formula & space group & system & functional & remark & result \\
\hline
N penetration TS at RhAl(110) (Al/Rh-terminated) & - & 1.3 N atoms/nm², between its most stable site up to 2.15 Å deep and that 2.15 to 4.3 Å deep & rev-vdW-DF2 & - & vibrational wavenumber of N in the frozen host (lower of two modes normal to the path) 620 cm^-1; vibrational wavenumber of N in the frozen host (upper of two modes normal to the path) 653 cm^-1 \\
tetragonal PbTiO3 & P4mm & Li on Pb's site, with the pure elements as reservoirs & rev-vdW-DF2 with HSE06 band edges & not checked against measurements & ΔH_f (E_F = E_VBM + E_g/2) -1.27 eV; energetically most favorable charge state, Fermi level halfway between VBM and CBM -1 e \\
amorphous In-Ga-Zn-O (In:Ga:Zn = 2:1:2) & - & Zn atom (bonded to 4 O; 2.87 Å from the defect) at interstitial H (charge -1; as H on metal; nearest metals In at 1.8 Å, In at 2.2 Å, Ga at 2.7 Å, Zn at 2.8 Å and Ga at 2.9 Å) & LAK on r2SCAN geometries & such values missed their lab check; a learned potential made the glass; usually not the lowest form at this charge & ⁶⁷Zn C_Q 15.7 MHz \\
one F atom on freestanding graphene with an SW defect & - & - & transition-state theory on r2SCAN+rVV10 & not checked against measurements; bonds of the sheet break open; the atom probably desorbs more easily than it passes; rough, by a factor of ten or more; no tunnelling & log10 k (k in s⁻¹) for crossing the sheet's penetration barrier at 25 °C, starting from the landing site -82.7; log₁₀ of the TST pre-exponential factor in s⁻¹ for through-sheet crossing from the landing site, 25 °C 12.2; log10 k (k in s⁻¹) for crossing the sheet's penetration barrier at 400 °C, starting from the landing site -29.7; log₁₀ of the TST pre-exponential factor in s⁻¹ for through-sheet crossing from the landing site, 400 °C 12.3 \\
the gas-phase dissociative electron attachment e⁻ + HfCl3(hmds) → HfCl3 + hmds⁻ & - & hmds: bis(trimethylsilyl)amido & ωB97M-V//ωB97X-D3(BJ) & not checked against measurements & 0 K thermochemical threshold energy 2.46 eV \\
oxygen diffusion in the W lattice & - & - & DFT (r2SCAN) & this method missed its lab check & migration barrier of interstitial O 0.17 eV \\
α-Al2O3 & R-3c, #167 & Ga-H pair (Ga_Al–H_i), net spin 0 μB at charge +1 and 1 μB at charge 0, in a metastable form at charge 0 & HISS & one charge is never the lowest (negative U) & mass-weighted atomic displacement between the relaxed +1 and 0 charge states 2.47 amu^½ Å; ΔR_max between charge states +1 and 0 0.48 Å \\
reaction of water with Si(SiH3)3-F (a cluster model for silicon previously etched with a halogen) that breaks the Si-F bond in aqueous solution & - & 6 further explicit waters, in pure water, an alternative to the lowest path found, associative path & r2SCAN-D4/SMD//B3LYP-D4 & this method missed its lab check; rough, as a constrained structure stands in for a saddle & Gibbs free energy of activation ΔG‡ at 25 °C for the greatest climb from the reactants or any previously reached minimum 50.9 kJ mol⁻¹ \\
metathesis reaction MoO2Br2 + SiCl(CH3)3 → MoO2BrCl + SiBr(CH3)3 in the gas phase & - & - & transition-state theory with Eckart tunneling on PBE0-D3(BJ)//ωB97X-D3(BJ) & not checked against measurements & log10(k_∞/cm³ molecule⁻¹ s⁻¹) at 100 °C -29.9; log10(k_∞/cm³ molecule⁻¹ s⁻¹) at 200 °C -26.8; log10(k_∞/cm³ molecule⁻¹ s⁻¹) at 300 °C -24.8; log10(k_∞/cm³ molecule⁻¹ s⁻¹) at 400 °C -23.4 \\
LaF3(0001) & - & ligand transfer F* + AlCl(CH3)2 → Cl* + AlF(CH3)2, which hands Cl to a top La atom (originally bonded to 9 F; already with 2 Cl in place of as many F), 1.33 nm² cell & r2SCAN+rVV10 & - & length of the Cl–La bond formed in the reaction, in the product geometry 3.09 Å \\
Pt interstitial in a-Al2O3 & - & charge -1, Fermi level at mid-gap, mean over cells' lowest sites & r2SCAN+rVV10 on r2SCAN geometries & not checked against measurements; a learned potential made the glass & solution energy relative to bulk Pt 3.90 eV; incorporation energy relative to an isolated Pt atom -2.21 eV \\
the reaction N2H4* → NH2NH* + H* on Ru(0001) precovered with 2.9 CH2CHCH2 per nm² & - & 1.02 nm² cell & RPBE//rev-vdW-DF2 & - & intrinsic activation energy of the surface step, from the adsorbed reactant 0.79 eV; reverse activation barrier from the separately adsorbed products 1.46 eV; change in transition-state energy from the clean surface, with both energies relative to the gas 0.65 eV \\
Co(0001) with no preadsorbed species & - & band of the C-C stretch of CH bonded to two C (mixed with the bend of CH bonded to two C; bend of CH bonded to two C and two Co; the 3rd highest in wavenumber of 4 such; one mode per cell) at the reacting site after the step aniline → NHPh* + H* (aniline dissociates at a bond to H), 0.8 nm² cell & rev-vdW-DF2 & not checked against measurements; the product may have lower forms & IR intensity per cell with the field normal to the surface 0.0 km/mol \\
α-quartz SiO2(0001) with 9.7 geminal silanols per nm² after 6.3 OH per nm² were exchanged for Cl & - & one impact of a neutral 50 eV Ar atom, incident along the normal, on a line that passes 1.52 Å from Cl 0.7 Å above the top and 1.33 Å from O 2.2 Å below the top, slab at 0 K & RPBE on r2SCAN geometries & not checked against measurements; one trajectory, not a mean & residual energy change of the relaxed slab with the Ar and everything it emitted, at rest, versus the pristine slab and the isolated projectile 4.39 eV \\
clean Cu2O(111) slab & - & surface Cu atom (bonded to O, and to C, O and Mo of the adsorbate; 0.7 Å below the adsorbate-free surface's top heavy atom) beside intact adsorbed Mo(CO)6, coverage 0.81 per nm² & r2SCAN on r2SCAN+rVV10 geometries & another termination may be more stable; the surface is metastable, as it has a lower form; partly dissociated, with a bond stretched by over 18%; includes a rearrangement of the slab; a bond of the surface opens & ground-state Bader charge of Cu 0.45 e; final-state Bader charge of Cu, including the core-hole charge 0.95 e \\
4H-SiC & P63mc, #186 & C-H pair (C_i–H_i), net spin 1 μB at charge 0 and 0 μB at charge -1, in a metastable form at charge -1 & HISS & such values missed their lab check & spectral width of the emission at T = 0 K (h⁺ capture, initial q = -1) 0.45 eV \\
sinoite (Si2N2O) & - & Sc on the Si site (Sc_Si), net spin 1 μB at charge 0 and 0 μB at charge -1 & hybrid DFT (HSE06) & - & (1−/0) level relative to the valence band maximum 0.83 eV; (1−/0) level's depth below the conduction band minimum 5.76 eV \\
reaction Ni(tmeda)Cl2* + O* → Ni(CH3N(CH3)CH2CHN(CH3)CH3)Cl2* + OH* on Ni(111) & - & tmeda: tetramethylethylenediamine & rev-vdW-DF2 & this method missed its lab check; the barrier may be far too high, as the path may not begin at the reactant's lowest pose; only an estimate, as no saddle converged & activation barrier from reactants adsorbed at infinite separation 1.88 eV \\
GaN(0001) with 0.75 ML OH and 0.25 ML H2O on the uppermost Ga atoms (ML per top Ga) & - & reaction O-H* + WF6 → O-WF5* + HF (first ligand exchange), 1.05 nm² cell & rev-vdW-DF2//r2SCAN+rVV10 & not checked against measurements; other bonds change too; the polar slab has an unscreened field & ΔE_ads before reaction (negative if bound) -1.34 eV; reaction energy from separated reactants to separated products -0.58 eV; energy change from separated reactants to products still adsorbed on the surface -1.08 eV; E_des (product) 0.51 eV \\
Mo((CH3)3CN)2 adsorbed on Si-terminated Mo5Si3(110) & - & - & optB88-vdW//rev-vdW-DF2 & the same calculation in rev-vdW-DF2 missed its lab check & E_f (vs. Mo(s), CH4(g), NH3(g), H2(g)) 4.06 eV \\
bixbyite In2O3 & - & Tc on the In site (Tc_In), on the In site with 6 O neighbours at a mean 2.18 Å, net spin 2 μB at charge +2 and 3 μB at charge +1, in a metastable form at charge +2 & HISS & the host also self-traps holes; such values missed their lab check & vertical optical transition energy for hole ionization at q = +2 2.09 eV \\
c-BN & - & Mg on the B site (Mg_B), charge 0, spin 1/2, about C3v symmetry, nucleus: B with 4 N at 1.53 to 1.57 Å, 1.53 Å from the atom with the most spin, mean of 3 alike & hybrid DFT (HSE06) & in a test radical the isotropic part was over 25% off the all-electron value & ¹¹B Fermi contact term A_iso -17.8 MHz; dipolar hyperfine coupling T of ¹¹B (A∥ = a_iso + 2T) 1.63 MHz \\
Ga-site-doped GaSb (F-43m) with 2.7×10²⁰ Cd atoms per cm³ (1.56% of that sublattice) & - & periodic array of neutral dopants, at the undoped r2SCAN+rVV10 lattice, site symmetry -43m & DFT (r2SCAN) & not checked against measurements & average Cd nearest-neighbor distance 2.731 Å; off-centre displacement of cadmium 0.00 Å; mean undoped-host bond length at the substitution site 2.643 Å \\
TiO2 (anatase, 16 f.u.) with Ti partially replaced by 1 Y and 1 Sb & - & lowest arrangement found, stress-free, space group C2 & r2SCAN+rVV10 & not checked against measurements & effective coordination number (ECoN) of Sb 6; maximum displacement of antimony atoms from their ideal sites 0.00 Å; average bond length at the Y sites 2.161 Å; shortest bond distance involving yttrium 2.122 Å; effective coordination number (ECoN) of Y 5.8; maximum displacement of yttrium atoms from their ideal sites 0.01 Å \\